DFT results

Task: estimate the r2SCAN result for amorphous As₄₄Se₃₃Ge₁₆P₇ (remark: a learned potential made the glass).
Answer: DC dielectric constant 13.6

Q: What does r2SCAN give for amorphous B₂O₃-K₂O-SiO₂-Al₂O₃ (molar ratio 32:24.6:36.1:7.4) (remark: a learned potential made the glass)?
A: The DC dielectric constant is 5.38.

Task: estimate the r2SCAN result for amorphous Si19In17Se64 (remark: a learned potential made the glass).
Answer: DC dielectric constant 10.1

Q: What does r2SCAN give for amorphous As26Ge22Te52 (remark: a learned potential made the glass)?
A: The DC dielectric constant is 18.7.

Q: What does r2SCAN give for amorphous Ge₃₀Se₃₀Te₂₉Sn₁₁ (remark: a learned potential made the glass)?
A: The DC dielectric constant is 27.3.

Task: estimate the r2SCAN result for amorphous Ge₃₅Te₃₄Se₃₁ (remark: a learned potential made the glass).
Answer: DC dielectric constant 18.7

Task: estimate the r2SCAN result for amorphous PbO-TeO₂ (molar ratio 10:90) (remark: a learned potential made the glass).
Answer: DC dielectric constant 25.0

Q: What does r2SCAN give for amorphous HfO₂-Sc₂O₃ (molar ratio 78.8:21.2) (remark: a learned potential made the glass)?
A: The DC dielectric constant is 19.1.

Q: What does r2SCAN give for amorphous La₂O₃-SiO₂-HfO₂-Al₂O₃ (molar ratio 47:34.8:13.6:4.5) (remark: a learned potential made the glass)?
A: The DC dielectric constant is 17.9.

Q: What does r2SCAN give for amorphous Se₄₁Sb₃₀S₂₉ (remark: a learned potential made the glass)?
A: The DC dielectric constant is 20.3.

Q: What does r2SCAN give for amorphous SnO₂-Ga₂O₃-ZnO (molar ratio 72.8:15.6:11.6) (remark: a learned potential made the glass)?
A: The DC dielectric constant is 14.1.

Task: estimate the r2SCAN result for amorphous Si66B34 oxynitride with 60% N (remark: a learned potential made the glass).
Answer: DC dielectric constant 5.97

Q: What does r2SCAN give for amorphous SnO₂-ZnO-In₂O₃ (36.8 mol% ZnO and 14.9 mol% In₂O₃, balance SnO₂) (remark: a learned potential made the glass)?
A: The DC dielectric constant is 14.1.

Q: What does r2SCAN give for amorphous Al50Mg25Zr16Si9 oxynitride with 15% N (remark: a learned potential made the glass)?
A: The DC dielectric constant is 11.2.

Task: estimate the r2SCAN result for amorphous Al₂O₃-ZrO₂ (molar ratio 53.8:46.2) (remark: a learned potential made the glass).
Answer: DC dielectric constant 12.6

Q: What does r2SCAN give for amorphous SnO₂-In₂O₃ (27.4 mol% In₂O₃, balance SnO₂) (remark: a learned potential made the glass)?
A: The DC dielectric constant is 14.4.

Q: What does r2SCAN give for amorphous Si₀.₃₇C₀.₁₈N₀.₂₃H₀.₂₂ (2.728 g/cm3) (remark: a learned potential made the glass)?
A: The DC dielectric constant is 8.65.

Q: What does r2SCAN give for amorphous Al₂O₃-TiO₂-ZrO₂-SiO₂ (molar ratio 55:20.2:15.5:9.3) (remark: a learned potential made the glass)?
A: The DC dielectric constant is 10.2.

Q: What does r2SCAN give for amorphous Sb19Ge12Te38Se31 (remark: a learned potential made the glass)?
A: The DC dielectric constant is 27.0.

Q: What does r2SCAN give for amorphous HfO₂-Al₂O₃-SrO (molar ratio 78.5:10.5:11) (remark: a learned potential made the glass)?
A: The DC dielectric constant is 16.7.

Q: What does r2SCAN give for amorphous ZrO₂-Nb₂O₅-TiO₂ (molar ratio 43.6:21.2:35.2) (remark: a learned potential made the glass)?
A: The DC dielectric constant is 23.5.

Q: What does r2SCAN give for amorphous Si30Ge15Te39Se16 (remark: a learned potential made the glass)?
A: The DC dielectric constant is 12.0.

Q: What does r2SCAN give for amorphous SiO₂-Al₂O₃ (molar ratio 85.7:14.3) (remark: a learned potential made the glass)?
A: The DC dielectric constant is 4.45.

Q: What does r2SCAN give for amorphous Ta47Lu27Hf26 oxide (remark: a learned potential made the glass)?
A: The DC dielectric constant is 18.0.